First-principles data

Within PET-OMAD-S (machine-learned potential), palladium monoselenide (PdSe) (space group Fm$\bar{3}$m) is found to have an enthalpy of formation of -0.27 eV/atom.
Sn$_3$GeSi$_2$N$_8$ (space group Pm) was studied in PET-MAD-S 1.6 (machine-learned potential), where its enthalpy of formation equals -0.26 eV/atom.
Zn$_2$NiTi (space group P4/mmm) was studied in SevenNet-0 (machine-learned potential) (remark: doubtful: it relaxed to a cell whose proportions differ from the given one's by over 8%), where its enthalpy of formation equals -0.26 eV/atom.
Within SevenNet-l3i5 (machine-learned potential), Zn$_3$MgGeO$_6$ (space group R3m) is found to have an enthalpy of formation of -1.55 eV/atom.